Task: estimate the revTPSS result for neutral interstitial H (Hᵢ) in Li₂PdH₄ (space group #139) (supercell size: 28 atoms).
Answer: calculated widest gap near the Fermi level 1.215 eV and calculated gap between filled and empty levels 0.000 eV

Q: What does PET-OMAD-S+D3(BJ) (machine-learned potential) give for Cd₂AsI (space group #156)?
A: The energy of formation is -0.22 eV/atom.

Q: What does r2SCAN meta-GGA give for ordered InGa₀.₅Al₀.₅S₃ (space group #146)?
A: The volume is 19.8 Å³/atom.

Q: What does HSE06@PBE give for ordered In₁.₅Al₀.₅O₃ (space group #8)?
A: The calculated band gap is 2.65 eV.

Task: estimate the HSE03 result for TiVP₄O₁₄ (space group #1).
Answer: net moment 0.05 μB/atom

Q: What does HSE06@PBE give for Ga₂AlPAs₂ (space group #44)?
A: The calculated smallest direct gap is 1.740 eV.

Task: estimate the r2SCAN meta-GGA result for an Au dopant on a Pd site (Au_Pd) in ThCr2Si2-type LaPd₂As₂ (substituted fraction x = 1/10).
Answer: density of states within about 0.4 eV of the Fermi level 0.318 states/eV per atom

Task: estimate the GGA-PBEsol result for an As dopant on a Pb site (As_Pb) in Ca₂Au₂Pb (space group #127) (substituted fraction x = 1/6).
Answer: substitution energy -0.15 eV

Q: What does GGA-PBE give for a neutral Ti-on-Cd antisite in Ti2CdPb (space group I4/mmm) (32-atom cell)?
A: The density of states within about 0.4 eV of the Fermi level is 1.028 states/eV per atom.

Q: What does GGA-PBE give for a (110)-oriented surface of cubic cadmium sulfide (space group #216) (d_slab = 14.5 Å)?
A: The surface energy is 0.36 J/m2.

Task: estimate the GGA-PBE result for a (010)-oriented surface of PtCuSn₂ (space group #58) (d_slab = 10.7 Å).
Answer: density of states within about 0.2 eV of the Fermi level 0.606 states/eV per atom

Task: estimate the r2SCAN+D3(BJ) result for Br substituting for O in montroydite (HgO) (space group Pnma) (1 in 16) (remark: doubtful).
Answer: substitution energy 1.38 eV

Task: estimate the GGA-PBEsol result for MoMn₂Si (space group #225) (remark: doubtful).
Answer: density of states within about 0.4 eV of the Fermi level 0.500 states/eV per atom

Q: What does PET-MAD-S 1.6 (machine-learned potential) give for an isolated sheet of Al₂In₃GaSe₆?
A: The energy of formation is -0.72 eV/atom.

Experiment gives AlN (P63mc) a band gap of 6.23 eV (300 K).
Task: estimate the PBE+D3(BJ) result for 2H-aluminum nitride.
Answer: calculated band gap 4.37 eV

Task: estimate the GGA-PBEsol result for a (001)-oriented surface of HfPtSi (space group #62) (d_slab = 11.2 Å).
Answer: mean distance to the nearest neighbour 2.538 Å, distance between the film's outermost nuclei 9.849 Å and shortest distance between two atoms 2.422 Å